DFT results

HSE06 hybrid DFT run on Li4SSe [P4/mmm], (101) surface, 10.0 Å film finished: computed energy band gap = 4.13 eV